First-principles data

| Compound | Symmetry | Theory | Result |
|---|---|---|---|
| SrCuMnS3 | P21/m | r2SCAN | occupation n_3d per Cu atom 9.7; mean energy of the filled copper 3d states measured from the Fermi level -2.41 eV; occupation n_3d per Mn atom 5.2; mean energy of the filled manganese 3d states measured from the Fermi level -3.48 eV; occupation n_3p per S atom 5.1; mean energy of the filled sulfur 3p states measured from the Fermi level -3.36 eV |
| C4H7N8NaO3 | P-1 | r2SCAN+rVV10 | occupation n_2p per C atom 2.4; mean energy of the filled carbon 2p states measured from the valence band edge -5.79 eV; occupation n_2p per O atom 4.9; mean energy of the filled oxygen 2p states measured from the valence band edge -3.11 eV; occupation n_2p per N atom 3.4; mean energy of the filled nitrogen 2p states measured from the valence band edge -4.21 eV |
| NiSn2F6 | C2/c | r2SCAN+U | occupation n_2p per F atom 5.6; mean energy of the filled fluorine 2p states measured from the valence band edge -4.04 eV |
| Mg14ZrMn | Amm2 | r2SCAN | occupation n_4d per Zr atom 3.9; mean energy of the filled zirconium 4d states measured from the Fermi level -1.17 eV; occupation n_3d per Mn atom 5.5; mean energy of the filled manganese 3d states measured from the Fermi level -3.57 eV |